First-principles data

In2CrVO6 in #146 / r2SCAN+U / mean atomic volume 11.2 Å³ per atom